[GGA-PBEsol] Mo (Im-3m), neutral interstitial oxygen, 54-atom supercell, elemental reference states (remark: doubtful): E_form = -0.12 eV
[PET-MAD-S 1.6 (machine-learned potential)] Ru3Pt5 (C2/m), neutral Ru vacancy (next to 5 Pt and 7 Ru), 24-atom cell, Ru-rich: E_form = 1.54 eV
[r²SCAN] costibite CoSbS (Pmn21), neutral S-on-Co antisite, 24-atom cell, from the pure elements (remark: doubtful: it includes the strain energy of another functional's geometry): E_form = 3.09 eV
[r2SCAN+rVV10] ordered W₀.₅Mo₀.₅Se₀.₂₅Te₁.₇₅ (Pm), neutral vacancy on the tellurium sublattice (site 5 of 7), 24-atom supercell, elemental reference states: E_form = 2.89 eV
[PET-OMat-S (machine-learned potential)] W₂MoGe₂Si₄ (Cm), neutral vacancy on the tungsten sublattice (next to 5 Ge and 5 Si), 27-atom supercell, elemental reference states: E_form = 2.46 eV
[r²SCAN] Cu3Au-type La₃In, neutral vacancy on the lanthanum sublattice, 32-atom supercell, In-rich conditions (remark: doubtful): E_form = 0.60 eV
[DFT-LDA] GaP (R-3m), neutral gallium-on-phosphorus antisite, 28-atom supercell, Ga-rich conditions (remark: doubtful: it includes the strain energy of another functional's geometry): E_form = 1.08 eV
[GGA-PBE] TiMoSi2 (Pmn21), neutral Si-on-Ti antisite, 32-atom cell, from the pure elements: E_form = 3.60 eV
[LAK] TiTaWN₃ (P3m1), neutral interstitial oxygen, 24-atom supercell, elemental reference states (remark: doubtful: it includes the strain energy of another functional's geometry): E_form = 4.00 eV
[GGA-PBEsol] rock-salt TiN (Fm-3m), neutral interstitial nitrogen, 32-atom supercell, N-rich conditions: E_form = 4.72 eV
[PET-OMat-S (machine-learned potential)] Co3NiSi8 (Cmmm), neutral Co vacancy (site 2 of 2), 24-atom cell, from the pure elements: E_form = 2.67 eV
[GGA-PBEsol] GeSi₂ (P3m1), neutral vacancy on the silicon sublattice (next to 1 Ge and 3 Si), 24-atom supercell, Ge-rich conditions: E_form = 3.04 eV
[SCAN] argutite (GeO₂), neutral vacancy on the germanium sublattice, -2% biaxial (001) strain, 24-atom supercell, Ge-rich conditions (remark: doubtful: it includes the strain energy of another functional's geometry): E_form = 12.14 eV
[optB88-vdW] TiZr₂N₃ (P-3m1), neutral vacancy on the zirconium sublattice, 24-atom supercell, elemental reference states (remark: doubtful: it includes the strain energy of another functional's geometry): E_form = 3.10 eV
[GGA-PBE] ordered PbZr₀.₅Ti₀.₅O₃ (Pm), neutral vacancy on the lead sublattice, 30-atom supercell, elemental reference states (remark: doubtful: it includes the strain energy of another functional's geometry): E_form = 3.43 eV
[PBE+D3(BJ)] TaMoS3Se (P3m1), neutral S vacancy (site 3 of 3), 24-atom cell, from the pure elements: E_form = 3.17 eV
[r2SCAN+rVV10] Sn₂GeSeTe₂ (P3m1), neutral vacancy on the tin sublattice (next to 6 Te), 24-atom supercell, elemental reference states (remark: doubtful: it includes the strain energy of another functional's geometry): E_form = 0.85 eV
[DFT-LDA] ordered MoS₀.₅Te₁.₅ (P3m1), neutral vacancy on the molybdenum sublattice (next to 3 S and 3 Te), 24-atom supercell, elemental reference states (remark: doubtful: it includes the strain energy of another functional's geometry): E_form = 3.92 eV
[SevenNet-l3i5+D3(BJ) (machine-learned potential)] Ta₂O₅ (Pbam), neutral interstitial copper, 28-atom supercell, O-rich conditions: E_form = 1.61 eV
[r²SCAN] HfO2 (Pca21), neutral O vacancy (3-fold site), 24-atom cell, O-rich (remark: doubtful): E_form = 6.86 eV
[DFT-LDA] ordered W₀.₂₅Mo₀.₇₅Te₂ (Pmm2), neutral interstitial molybdenum, 24-atom supercell, elemental reference states: E_form = 3.00 eV
[DFT-LDA] W₃Ag (Pm-3m), neutral interstitial hydrogen, 32-atom supercell, W-rich conditions (remark: doubtful: it includes the strain energy of another functional's geometry): E_form = -0.32 eV
[SevenNet-0 (machine-learned potential)] SnGeSiN₄ (Pm), neutral tin-on-germanium antisite (site 1 of 2), 28-atom supercell, elemental reference states: E_form = 1.39 eV
[GGA-PBE] NbWMo₂ (Cmm2), neutral vacancy on the molybdenum sublattice (8-fold site), 36-atom supercell, elemental reference states: E_form = 3.50 eV
[optB88-vdW] ordered W₀.₅Mo₀.₅Te₂ (Pmma), neutral vacancy on the molybdenum sublattice, 24-atom supercell, elemental reference states: E_form = 2.86 eV
[r²SCAN] YScSi₂O₇ (C2), neutral vacancy on the silicon sublattice, 33-atom supercell, elemental reference states (remark: doubtful: the run may have ended in a false, metastable or unconverged electronic or spin state): E_form = 15.94 eV
[GGA-PBE] ordered Hf₀.₂₅Zr₀.₇₅O₂ (P-42m), neutral interstitial zirconium, 24-atom supercell, elemental reference states (remark: doubtful: it includes the strain energy of another functional's geometry): E_form = 4.01 eV
[PW91] SiC (Amm2), neutral vacancy on the silicon sublattice (next to 3 C), Si-rich, biaxial ε∥ = +3% in (001) (ordered-cell indices), 32 atoms per supercell (remark: doubtful: it includes the strain energy of another functional's geometry): E_form = 4.31 eV
[r²SCAN] Pd₂Si (P31m), neutral vacancy on the silicon sublattice (site 1 of 2), 27-atom supercell, Si-rich conditions (remark: doubtful: it includes the strain energy of another functional's geometry): E_form = 2.24 eV
[MACE-MPA-0 (machine-learned potential)] ZnSiN2 (R3m), neutral N vacancy (next to 1 Si), 28-atom cell, from the pure elements: E_form = 1.27 eV
[PET-OMAD-S (machine-learned potential)] SnSiGe2 (P3m1), neutral Sn vacancy, 36-atom cell, from the pure elements: E_form = 2.45 eV
[GGA-PBE] V (Im-3m), neutral C interstitial, 32-atom cell, from the pure elements (remark: doubtful): E_form = -0.97 eV